Computed values

| crystal | case | method | remark | intrinsic Ec from the steepest slope of the path (forward) [MV/cm] | intrinsic Ec from the steepest slope of the path (backward) [MV/cm] |
|---|---|---|---|---|---|
| Be-doped wurtzite ZnO with Be on 8.33% of cation sites | (0001) epitaxial film, biaxial strain of +2%, alloy modelled by one Zn44Be4O48 SQS, spatially uniform P reversal passing through hexagonal BN-like layers | r2SCAN | the same calculation in r2SCAN+rVV10 missed its lab check; real films switch at far lower fields | 21.8 | 21.7 |